1. V_O defect in the interface region of a-SiO2 on a-InGaZnO4, interface model 2, site with 2 In and 1 Si neighbors in amorphous SiO2, 0.4 Å away from interface 1: HSE (remark: one site in one model) M_tot (spin) for charge state +2 0.00 μ_B, closest Si···In approach across the vacancy at charge state +2 4.05 Å